Computed values

rock-salt MgSe in Fm-3m / RPA@r²SCAN / energy relative to the NiAs type structure -9.03 meV/atom